{"compound": "amorphous-phase InGaZnO₄", "system": "In atom (bonded to 6 O; 3.89 Å from the defect) at interstitial H (charge -1; as a hydroxyl; nearest metals In at 2.5 Å, In at 2.5 Å, In at 2.6 Å, Zn at 2.9 Å and Ga at 3.1 Å)", "method": "r2SCAN", "remark": "such values missed their lab check, which had only other elements; a learned potential made the glass; metals trap two of the electrons, and in HSE06 such forms are almost never as stable as charge +1; includes a lasting rearrangement of the glass", "¹¹⁵In quadrupole coupling C_Q (eQV_zz/h) [MHz]": -153, "η (EFG)": 0.76}
{"compound": "conversion of adsorbed CH₃OH and adsorbed iodine into adsorbed CH₃O and adsorbed HI on Mo(110)", "method": "r²SCAN+rVV10//rev-vdW-DF2", "remark": "not checked against measurements", "Δ_rE for separately adsorbed species [eV]": 0.97}